Calculated properties

* (2,4-dimethylpentadienyl)(ethylcyclopentadienyl)ruthenium adsorbed on bare Ru(0001), coverage 0.99 per nm², intact: r2SCAN+rVV10 (remark: partly dissociated, with a bond stretched by over 18%) net Bader charge on the adsorbate -0.90 e, work function change on adsorption -1.88 eV